DFT results

At the r2SCAN+rVV10 and PBEsol+U level, BiMnIn2S6 [P21/m] shows a static dielectric constant κ of 24.